- bare Ru(0001), surface Ru atom (bonded to 9 Ru, and to Hf of the adsorbate; level with the adsorbate-free surface's top heavy atom) beside the adsorbed product of the step Hf(NMe2)4 → Hf(NMe2)3* + NMe2*, coverage 0.99 per nm²: r2SCAN+rVV10 (remark: the product may have lower forms) minimum bond distance r_min(Ru–Ru) 2.60 Å, max. Ru-Ru bond distance 2.83 Å, d(Ru–Hf_ads) 2.61 Å